{"formula": "Y₄Hf₅N₁₀(510) surface", "sg": "No. 12", "xc": "r²SCAN", "surface energy σ [J/m²]": 1.32}
{"formula": "NaThPd₆(101) surface", "sg": "No. 123", "xc": "r²SCAN", "surface energy σ [J/m²]": 1.33}
{"formula": "ordered WSe₀.₅S₁.₅", "sg": "No. 194", "xc": "r²SCAN", "elastic shear modulus [GPa]": 30, "Young's modulus [GPa]": 73}
{"formula": "RbCaF₃", "sg": "No. 221", "xc": "r²SCAN", "net spin moment [μB per atom]": 0.00}
{"formula": "Mg₃Zn₁₂AlOF₃₁", "sg": "No. 8", "xc": "r2SCAN+rVV10", "compression modulus [GPa]": 118}
{"formula": "Sr₂BeSb₂(100) surface", "sg": "No. 122", "xc": "r2SCAN+rVV10", "surface energy σ [J/m²]": 0.63}
{"formula": "CaPd3O7", "sg": "R-3", "xc": "r2SCAN+rVV10", "net spin moment [μB per atom]": 0.00}
{"formula": "WB4", "sg": "R-3m", "case": "(10-14) surface", "xc": "r2SCAN+rVV10", "surface energy σ [J/m²]": 3.21}
{"formula": "BaHfN₂", "sg": "No. 166", "xc": "r²SCAN", "heat of formation [eV/atom]": -1.37}
{"formula": "Ga6ThTe8", "sg": "P-3m1", "xc": "r2SCAN+D4", "elastic shear modulus [GPa]": 14, "Young's modulus [GPa]": 34}
{"formula": "Ce₂Ta₂C₃(311̄) surface", "sg": "No. 12", "xc": "r²SCAN", "surface energy σ [J/m²]": 1.48}
{"formula": "InRh3Te2S3", "sg": "P212121", "case": "neutral Te vacancy", "xc": "r2SCAN+rVV10", "total magnetic moment change ΔM upon vacancy formation [μ_B]": 0.00}